Simulation summary

Ru2PdNiSiGe3 in Cm, No. 8 was studied in GAM (remark: doubtful: it includes the strain energy of another functional's geometry), where its alloy formation enthalpy from the Pm parent compounds Ru2PdNiGe4 and Ru2PdNiSi4 equals 16.86 meV atom⁻¹.